crystal  symmetry  system  theory  remark  result
Cu(111) clean surface  -  reaction Cl* + H* → HCl (ligand's removal by adsorbed hydrogen; following HCl → Cl* + H*), surface supercell of 0.88 nm²  transition-state theory on rev-vdW-DF2//r2SCAN+rVV10  not checked against measurements  log10 of k in 1/s for the activated step at a temperature of 100 °C -2.6; log10 of k in 1/s for the activated step at a temperature of 200 °C 0.9; log10 of k in 1/s for the activated step at a temperature of 300 °C 3.2; log10 of k in 1/s for the activated step at a temperature of 400 °C 4.8
gaseous InH3(NCMe)  -  name: (acetonitrile)trihydridoindium  binary-encounter-Bethe (BEB) theory on Hartree-Fock orbitals with an ωB97M-V threshold  this method missed its lab check  maximum total ionisation cross section by electron impact 11.4 Å²
NH2 on Ir(211) with 1.6 hfac nm⁻² preadsorbed  -  1.82 nm² cell, hfac: hexafluoroacetylacetonate  rev-vdW-DF2  -  adsorbate net charge from Bader charge analysis -0.19 e; adsorbate-induced work function change -0.19 eV; top harmonic vibrational frequency of the adsorbed species 3442 cm-1
4H-SiC  P63mc  complex formed by antisite Si on the C sublattice and F in an interstitial position, at a hexagonal (h) C lattice site, total spin moment 0 μB in the +1 charge state and 1 μB in the 0 charge state, a metastable rather than ground state in the +1 charge state  DFT-r2SCAN  one charge is never the lowest (negative U)  mass-weighted atomic displacement between the relaxed +1 and 0 charge states 5.52 amu^½ Å; largest atom displacement on changing charge state, +1/0 0.93 Å
amorphous In-Zn-O with In:Zn = 1:2  -  In atom (bonded to 4 O; 3.68 Å from the defect) at an O vacancy holding two H (charge +2; as one H on metal and a hydroxyl; the missing O was bonded to 1 In and 3 Zn; nearest metals Zn at 1.7 Å, In at 1.9 Å, Zn at 2.2 Å, Zn at 2.7 Å and In at 3.3 Å)  HSE06 on r2SCAN geometries  such values missed their lab check, which had only other elements; a learned potential made the glass; the sign means little, as η is near 1  indium-115 quadrupolar coupling C_Q 193 MHz
diamond(100)-(2×1), with one H on each dimer atom, after replacing 11.9 H per nm² by Cl  -  removal of one surface atom as CCl2(g), 1.01 nm² cell  r2SCAN+rVV10  not checked against measurements; an upper bound  minimum removal energy over the sites sampled, any ligands coming from the surface 5.73 eV
α-cristobalite SiO2(101) with 4.9 single silanols per nm²  -  reaction O-Ti(C5H5)(NMe2)2* + O3 → O-Ti(NMe2)2(C5H5O3)* (oxidant's insertion; following O-H* + TiCp(NMe2)3 → O-Ti(C5H5)(NMe2)2* + HNMe2; the grafted Ti is bonded to one O of the surface), 1.63 nm² cell  r2SCAN+rVV10  -  TS bond distance C-O, shorter of the two bonds formed in the reaction 1.68 Å; TS bond distance C-O, longer of the two bonds formed in the reaction 2.69 Å; lower bound on the imaginary frequency of the transition state 269 cm-1
a shorted capacitor of wurtzite Al0.67Sc0.33N (0001) between Pt(111) electrodes  -  8 cation planes thick, ordered alloy with zigzag chains of the rarer cation, fcc Pt strained to fit the film, abrupt single-domain model, with Hf in place of all the outermost cations at its top interface, polarized toward the top interface  TASK on r2SCAN+rVV10 geometries  the same calculation in HSE06 missed its lab check  electron SBH at the interface on the tail side of the polarization vector 2.06 eV; electron Schottky barrier height with polarization pointing toward the interface 1.38 eV; hole barrier height for polarization directed away from the interface 1.62 eV; depth of the valence-band maximum below the electrode Fermi level (P toward the interface) 2.30 eV
the reaction Si3H8* → SiH3SiH2SiH2* + H* on Si-terminated tetragonal WSi2(112) precovered with 14.5 F per nm²  -  1.24 nm² cell  rev-vdW-DF2  this method missed its lab check on clean surfaces' barriers; the surface itself rearranges; the layer rearranges into a lower form than its reference; the layer has a lower arrangement that the search missed; counts from the reactant's rearranged layer; the top may be too high, as its layer is in a higher form than the reactant's; may include a further rebuilding of the surface  forward activation barrier from the adsorbed reactant 1.65 eV
Ta2Si  I4/mcm  freestanding [110]-oriented nanowire, 0.48 nm in diameter,, wire stoichiometry Ta6Si4, 10 atoms in the 1D unit cell  DFT-r2SCAN  this method missed its lab check on elements' work functions; magnetic here, unlike the bulk, perhaps spuriously  WF 3.81 eV
tetragonal TiBaO3  P4mm  Pd replacing Ba  DFT-r2SCAN  the perfect host is probably unstable at 0 K  shortest Pd–O separation, defect charge -1 2.20 Å; magnitude of the Pd displacement from its lattice site for defect charge -1 0.57 Å; shortest Pd–O separation, defect charge -2 2.62 Å; magnitude of the Pd displacement from its lattice site for defect charge -2 0.50 Å
α-Al2O3(0001) chlorinated to 5.1 terminal Cl and 5.1 bridging OH per nm²  -  N atom (in C4H12NSi; bonded to 2 C and Si, and to Al of the surface) of the adsorbed product of the step O-H* + SiH2(NEt2)2 → O-SiH2(NEt2)* + HNEt2, coverage = 0.73/nm2  PBEsol ΔSCF on r2SCAN+rVV10 geometries  not checked against measurements; the product may have lower forms  N 1s chemical shift of binding energy relative to N bonded to 2 C and Si in free-molecule SiH2(NEt2)2 1.65 eV